compound, symmetry, theory, remark, birefringence n∥ − n⊥ relative to the optic axis
InAlO₃, R3c, DFT (PBEsol), doubtful: two programs disagree under PBEsol, -0.066
MgTiIrGa, F4̄3m, HLE16, -, 0.000
KPbF₃, Pm3̄m, DFT (PBEsol), -, 0.000